MgZrRhAl [F4̄3m] / mBJ / calculated bandgap energy 0.60 eV
Ag₃AlGa₂O₆ [C2/m] / PBEsol / lowest zone-centre optic mode frequency (negative when imaginary) -54.28 cm⁻¹